tetragonal Hf3VPd12 (space group P4/mmm) was studied in r2SCAN, where its mean Bader charge on hafnium atoms equals 1.84 e, its mean Bader charge on vanadium atoms equals 1.25 e and its mean Bader charge on palladium atoms equals -0.56 e.

Within r2SCAN, tetragonal Ta5Cu4Si4 (space group I4/m) is found to have a formation enthalpy of -0.49 eV atom⁻¹.

Ba3Co4Ge4 (space group I-43m) was studied in r2SCAN, where its magnitude of e²qQ/h at the Co site equals 34.0 MHz, its frequency of the uppermost Co NQR line equals 7.28 MHz, its principal EFG component Vzz at the Ge site equals -6.66 ×10²¹ V/m², its EFG asymmetry parameter η at the Ge site equals 0.00, its magnitude of e²qQ/h at the Ge site equals 31.6 MHz and its frequency of the uppermost Ge NQR line equals 5.26 MHz.

rhombohedral UHTeI (space group R3m) was studied in r²SCAN+rVV10, where its mean U Bader volume equals 20.1 Å^3, its mean H Bader volume equals 6.8 Å^3, its mean Te Bader volume equals 38.8 Å^3 and its mean I Bader volume equals 38.4 Å^3.